Calculated properties

According to r2SCAN+rVV10, the reaction [C6H6N]* + InMe3 → Me* + [C6H6N]InMe2 (InMe3 = trimethylindium) at a full inhibitor layer of aniline (bound by aniline + OH* → C6H6N* + H2O; 4.5 per nm²) on amorphous Al2O3 with 7.2 OH per nm² (1.11 nm² cell) (remark: one patch of a glass that a learned potential made; the slab has a lower form) has a reacting In–N bond distance at the saddle point of 2.57 Å, a reacting C–Al bond distance at the saddle point of 2.25 Å and a reacting In–C bond distance at the saddle point of 2.50 Å.